Calculated properties

monoclinic Mg2ZrO4 (space group C2/m, monoclinic) by HSE06 hybrid DFT => calculated widest DOS gap near the Fermi level E_F 5.600 eV, calculated HOMO-LUMO energy gap ΔE_HL 5.600 eV
monoclinic CuIn3 (space group P21/m, monoclinic), (010) surface, 3.9 Å thick film by BEEF-vdW => electron work function 4.26 eV